Computed values

- Pb2SSe (R-3m): PBE bulk modulus K 50 GPa